Computed values

| Formula | Case | Theory | Remark | Adsorption energy of the intact molecule, negative when bound [eV] |
|---|---|---|---|---|
| pristine Mo(110) | FC6H4NH2 adsorbed, lateral cell area: 1.12 nm² | optB88-vdW//r2SCAN+rVV10 | not checked against measurements | -2.78 |